Within PBEsol on HSE06 geometries, Ru incorporated on the Ti sublattice in rutile titanium dioxide (space group P4₂/mnm, No. 136) (charge 0, spin 1, about D2h symmetry, nucleus: Ru with 6 O at 1.94 to 2.00 Å, part of the defect and with the most spin) (remark: not checked against measurements) is found to have a ¹⁰¹Ru NQCC (eQV_zz/h) of 115 MHz. An N atom (bonded to 2 C and Si; N-C 1.46 to 1.47 Å, N-Si 1.72 Å) of intact adsorbed SiH2(NEt2)2 on Ru(0001) with one fcc-bound H atom per top-layer Ru atom (coverage 0.63 per nm²) was studied in r²SCAN+rVV10 (remark: at best metastable, as a reacted form is lower), where its height along the surface normal, measured from the adsorbate-free slab's topmost heavy atom equals 3.5 Å. Within harmonic transition-state theory on optB88-vdW//rev-vdW-DF2, SiH₄(ads) → SiH₃(ads) + H(ads) on Si-terminated Mo₃Si(110), N(CH₃)₂-precovered at 3.7 nm⁻² (1.35 nm² cell) (remark: the same calculation in rev-vdW-DF2 missed its lab check on clean surfaces' barriers; the layer rearranges into a higher form than its reference, and a lower one may exist; the search may have missed a lower arrangement of the layer) is found to have a log10 of the rate constant of the forward reaction in s⁻¹ at 200 °C of 9.4, a log10 of the rate constant of the forward reaction in s⁻¹ at 300 °C of 10.1, a log10 of the rate constant of the forward reaction in s⁻¹ at 400 °C of 10.6, a 300 °C reverse rate constant per site at unit coverages, log10(k/s⁻¹) of 13.1 and a log10 of the unblocked reaction probability per gas-surface encounter at 300 °C (no blocking by the layer) of 0.0. Within harmonic transition-state theory on optB88-vdW//rev-vdW-DF2, the elementary step SiH₃N(CH₃)₂* → N(CH₃)₂* + SiH₃* on NiSi(111) (Ni/Si termination) precovered with 6.9 Cl per nm² (1.16 nm² cell) (remark: the same calculation in rev-vdW-DF2 missed its lab check on clean surfaces' barriers; the layer rearranges into a higher form than its reference, and a lower one may exist; only an estimate, as no saddle converged; may be too fast, as any rise to the separated fragments isn't counted) is found to have a log10 of the rate constant of the forward reaction in s⁻¹ at 200 °C of -5.0, a log10 of the rate constant of the forward reaction in s⁻¹ at 300 °C of -2.3, a log10 of the rate constant of the forward reaction in s⁻¹ at 400 °C of -0.3 and a log10 of the unblocked reaction probability per gas-surface encounter at 300 °C (no blocking by the layer) of -13.3. Within ωB97M-V//ωB97X-D3(BJ), gaseous YPhCl2 (name: dichloro(phenyl)yttrium) (remark: not checked against measurements) is found to have a vertical ionization potential of 9.34 eV, an ionization energy (adiabatic, cation rearranged) of 7.77 eV, an electron affinity at the fixed neutral geometry of 0.84 eV, an adiabatic electron affinity (rearranged anion) of 1.17 eV and a vertical detachment energy (VDE) of the structurally rearranged anion of 1.39 eV. AlH3(N(CH3)3) adsorbed on Al-terminated RuAl(100) precovered with 7.4 CO per nm² (1.07 nm² cell) was studied in rev-vdW-DF2 (remark: this method missed its lab check on clean surfaces), where its adsorption energy E_ads (negative = bound) equals -2.47 eV and its ΔE_ads relative to the clean surface (positive = weaker adsorption) equals -0.36 eV. Pt diffusion along the coincidence interface of Cu(111) with bcc Ta(110) (matched at 14:10 surface cells, rotated by 10.2°, Ta strained by 3.1% and -2.7%) was studied in PBEsol (remark: the same calculation in r2SCAN missed its lab check; an idealized interface; may depend on the cell's width), where its Pt_Cu–V_Cu pair migration barrier along [1̄01] equals 1.27 eV and its Pt_Cu–V_Cu pair migration barrier along [12̄1] equals 1.27 eV. Within r²SCAN ΔSCF on r²SCAN+rVV10 geometries, an O atom (bonded to C) of intact adsorbed CO on bare Si0.5Ge0.5(100), with buckled dimers (p(2×2)) (coverage 0.82 per nm²) (remark: not checked against measurements; one random arrangement of the alloy) is found to have an initial-state contribution to the O 1s core-level shift relative to O bonded to C in gas-phase CO of 0.74 eV. The etch step (*O)2Si(OH)2 + HF(g) + HF(g) → (*O)2SiF(OH) + HF(g) + H2O(g) (HF replacing OH, with a second HF as the proton's relay) on silanol-terminated alpha-quartz SiO₂ (0001) surface, 9.7 OH nm⁻², all geminal (1.44 nm² cell) was studied in r²SCAN+rVV10, where its zero-point energy correction to the activation barrier, relative to the adsorbed state equals -0.04 eV and its ZPVE correction to the pre-reaction co-adsorption energy of both molecules equals 0.17 eV. Within r2SCAN, a single O atom inserted into amorphous Ti₃₈B₂₅N₃₇ (in one cell, at the most stable site, with nearby atoms Ti 1.98, Ti 2.00, Ti 2.04, Ti 2.15 Å away, without zero-point energy) (remark: not checked against measurements; a site's energy may be too low, if the glass itself settled; a most stable site has a host atom moved to another place, and a lower one may have been missed; a learned potential made the glass) is found to have a solution energy E_sol at the lowest-energy site (per atom, referenced to triplet O₂ gas) of -4.48 eV. A Ga atom (bonded to 5 O at 1.86 to 2.13 Å) in amorphous In-Ga oxide (In:Ga = 1:5) (defect-free, quenched sample 7) was studied in r2SCAN (remark: such values missed their lab check; a learned potential made the glass; the sign means little, as η is near 1), where its C_Q (e²qQ/h) of ⁷¹Ga equals -13.9 MHz and its asymmetry ηQ of the quadrupole coupling tensor equals 0.91. Within r²SCAN-D4/SMD//B3LYP-D4, Ge(SiH₃)₃-H + CH3CO3H + HF in water, oxidation at the Ge-H bond (cluster model of SiGe) (3 further explicit waters, etchant at 1 mol/L, its parts already together, one-step oxidation) (remark: this method missed its lab check) is found to have a complexation free energy at 25 °C (reactant complex minus separated reactants) of 24.6 kJ/mol, a free energy of activation (ΔG‡) measured from the separate reactants for rupture of the Ge-H and O-O bonds to give new Ge-O and H-O bonds at 25 °C of 63.6 kJ/mol and a relative free energy of the product complex (PC) at 25 °C, with the sum of the isolated reactants set to zero of -327.4 kJ/mol. Within G0W0@ωB97X-D3(BJ)//ωB97X-D3(BJ), gaseous IrCl3Br (name: bromotrichloroiridium) (remark: not checked against measurements; a ground state's spin is unsure) is found to have a binding energy of occupied level 1, counted from the highest, with levels of like energy grouped of 10.4 eV, a binding energy of occupied level 2, counted from the highest, with levels of like energy grouped of 10.5 eV, a binding energy of occupied level 3, counted from the highest, with levels of like energy grouped of 10.5 eV, a binding energy of occupied level 4, counted from the highest, with levels of like energy grouped of 10.7 eV, a binding energy of occupied level 5, counted from the highest, with levels of like energy grouped of 10.9 eV and a binding energy of occupied level 6, counted from the highest, with levels of like energy grouped of 11.2 eV. Within r²SCAN+rVV10, supported Re_2 cluster on bare β-phase Mo₂N(001) (lowest form found, unreacted with the surface) (remark: this method missed its lab check; rests on an intact structure that is metastable against reacting with the surface; the slab's magnetism may be an artefact) is found to have an energy released per atom when isolated adatoms aggregate into the cluster (positive if exothermic) of 0.33 eV, an adatom detachment energy (one atom, final state an isolated adatom) of 0.66 eV, a formation energy per atom relative to the bulk metal of 2.51 eV and an average binding energy per atom of the supported cluster, free-atom reference (positive = bound) of 5.45 eV. Within r²SCAN-D4//ωB97X-D3(BJ), the bimolecular gas-phase exchange Rh(CH₃)F₅ + Al(CH₃)₃ → Rh(CH₃)₂F₄ + Al(CH₃)₂F (remark: not checked against measurements; a species has a lower, rearranged form; a species is a high-lying quartet, not what would really form) is found to have a ΔH of reaction at 298 K of -315.4 kJ/mol. The etch step (*Ge)2(*GeBr)GeBr + H2O(g) → (*Ge)2(*GeBr)Ge(OH) + HBr(g) (H2O replacing Br) on Ge(100)(2×1) with two Br atoms per dimer (one on each Ge) (1.28 nm² cell) was studied in r²SCAN+rVV10 (remark: its k-points omit Γ, so the gap may be too wide), where its E_HOMO (slab, before reaction, vs. vacuum) equals -6.04 eV, its lowest unoccupied level of the slab relative to the vacuum level before reaction equals -4.78 eV and its vacuum-aligned highest occupied level of the product slab, free of gaseous products equals -6.04 eV.